Calculated properties

* Ga4Al3Sb7 (R3m): DFT-LDA (remark: doubtful: it includes the strain energy of another functional's geometry) formation energy -0.2 eV per atom